DFT results

PbSnSeTe (R3m, rhombohedral), (11$\bar{2}$0)-oriented surface, t$_{film}$ = 6.7 Å by HSE06@PBE -> calculated VBM–CBM gap 0.83 eV